DFT results

BaInCuS3 [Cmcm] was studied in PET-OMAD-S (machine-learned potential), where its softest optical mode frequency at q = 0 (negative if unstable) equals 48.75 1/cm. TlMgBiI6 [P312] was studied in GGA-PBEsol, where its softest optical mode frequency at q = 0 (negative if unstable) equals 18.31 1/cm, its direction-averaged optical dielectric constant equals 5.686 and its orientationally averaged refractive index in the long-wavelength limit equals 2.385. Lu4NO3 [Pm-3m] was studied in HSE, where its softest optical mode frequency at q = 0 (negative if unstable) equals 118.4 1/cm. Within PET-OMat-S (machine-learned potential), Cr6O [P-31m] is found to have a softest optical mode frequency at q = 0 (negative if unstable) of 84.07 1/cm. Within HSE, RuCoPt2Al6 [P3m1] is found to have a softest optical mode frequency at q = 0 (negative if unstable) of 69.94 1/cm. Within PET-OMat-S (machine-learned potential), GeTa2Se4 [C2/m] is found to have a softest optical mode frequency at q = 0 (negative if unstable) of 56.35 1/cm. orthorhombic HgO (under uniaxial strain of +1.5% in the [100] direction, other dimensions fixed) was studied in r2SCAN+D3(BJ), where its softest optical mode frequency at q = 0 (negative if unstable) equals 38.19 1/cm. ScNbCoZn [P4mm] was studied in MACE-MPA-0 (machine-learned potential), where its softest optical mode frequency at q = 0 (negative if unstable) equals 86.59 1/cm. Ti2Co4AlIr [P4/mmm] was studied in MACE-MPA-0 (machine-learned potential), where its softest optical mode frequency at q = 0 (negative if unstable) equals 122.8 1/cm. MgBeSi2P4 [I-4] was studied in GGA-PBEsol, where its softest optical mode frequency at q = 0 (negative if unstable) equals 130.5 1/cm. Ti4AuAsP2 [P-6m2] was studied in MACE-MPA-0 (machine-learned potential), where its softest optical mode frequency at q = 0 (negative if unstable) equals 82.53 1/cm. Within rVV10, C8H8BrNO2 [P21] (pressurized to 1 GPa) is found to have a softest optical mode frequency at q = 0 (negative if unstable) of 31.95 1/cm. Nb5Mn4Rh [P4/mmm] was studied in PET-OMat-S (machine-learned potential), where its softest optical mode frequency at q = 0 (negative if unstable) equals 44.68 1/cm. Within rVV10, C11H6ClO3P [P-1] (pressurized to 4.5 GPa) is found to have a softest optical mode frequency at q = 0 (negative if unstable) of 57.80 1/cm. Cd4ZnSTe4 [Cm] was studied in PET-OMAD-S (machine-learned potential), where its softest optical mode frequency at q = 0 (negative if unstable) equals 31.37 1/cm. Within PET-OMat-S (machine-learned potential), Gd2CoAl4Si2 [I4/mmm] is found to have a softest optical mode frequency at q = 0 (negative if unstable) of 79.14 1/cm.